Calculations on KCu<sub>2</sub>NbS<sub>4</sub> in Ama2, No. 40 with HSE06 yield a computed smallest direct band-gap energy E<sub>g</sub>,dir of 2.76 eV.
With HSE06, we obtain for Lu<sub>6</sub>WO<sub>12</sub> in R-3, No. 148 a computed smallest direct band-gap energy E<sub>g</sub>,dir of 4.59 eV, a crystallographic density D<sub>x</sub> of 9.68 g/cm3 and an energy above the lowest-energy combination of other phases of -8 meV/atom.
Calculations on Y<sub>2</sub>Si<sub>2</sub>O<sub>7</sub> in P-1, No. 2 with HSE06 yield a computed smallest direct band-gap energy E<sub>g</sub>,dir of 6.70 eV.
With r2SCANh, we obtain for BiSc(BO<sub>3</sub>)<sub>2</sub> in R-3, No. 148 a computed smallest direct band-gap energy E<sub>g</sub>,dir of 5.17 eV, a computed band gap with SOC of 4.16 eV and a crystallographic density D<sub>x</sub> of 5.44 g/cm3.
With HSE06, we obtain for BaAu<sub>2</sub>GeSe<sub>4</sub> in I222, No. 23 a computed smallest direct band-gap energy E<sub>g</sub>,dir of 1.04 eV.
With HSE06, we obtain for TlSbO<sub>3</sub> in P6<sub>3</sub>22, No. 182 a computed smallest direct band-gap energy E<sub>g</sub>,dir of 3.26 eV and a computed band gap with SOC of 3.14 eV.
Calculations on Mg<sub>3</sub>AsN in P6<sub>3</sub>/mmc, No. 194 with HSE06 yield a computed smallest direct band-gap energy E<sub>g</sub>,dir of 0.34 eV and a computed band gap with SOC of 0.28 eV.
With HSE06, we obtain for Ca3SiO5 in P4/ncc a computed smallest direct band-gap energy E<sub>g</sub>,dir of 5.72 eV.
Calculations on MoSi<sub>2</sub>O<sub>6</sub> in C2/c, No. 15 with r2SCAN+U yield a computed smallest direct band-gap energy E<sub>g</sub>,dir of 1.47 eV.
Calculations on AgZn2GaSe4 in I-42m with HSE06 yield a computed smallest direct band-gap energy E<sub>g</sub>,dir of 1.84 eV and a computed band gap with SOC of 1.73 eV.
Calculations on BaMnP2O7 in P-1 with r2SCAN+U yield a computed smallest direct band-gap energy E<sub>g</sub>,dir of 4.57 eV and a computed band gap with SOC of 4.56 eV.
With HSE06, we obtain for RbNbB2O6 in Pna21 a computed smallest direct band-gap energy E<sub>g</sub>,dir of 5.06 eV and a computed band gap with SOC of 5.05 eV.
In experiments on WO3 (P21/c), the smallest direct gap is 3.5 eV (direct optical gap, photoelectrochemical). Calculations on WO3 in P6 with HSE06 yield a computed smallest direct band-gap energy E<sub>g</sub>,dir of 3.84 eV.
With HSE06, we obtain for Hg2ZnS3 in Cmc21 a computed smallest direct band-gap energy E<sub>g</sub>,dir of 1.26 eV.
With HSE06, we obtain for Cs<sub>2</sub>GeTeSe<sub>2</sub> in C2/m, No. 12 a computed smallest direct band-gap energy E<sub>g</sub>,dir of 1.83 eV, a computed band gap with SOC of 1.72 eV, a crystallographic density D<sub>x</sub> of 4.07 g/cm3 and an energy above the lowest-energy combination of other phases of 12 meV/atom.
Calculations on BaNiC2 in P4/nmm with PBEsol yield a computed smallest direct band-gap energy E<sub>g</sub>,dir of 0.25 eV.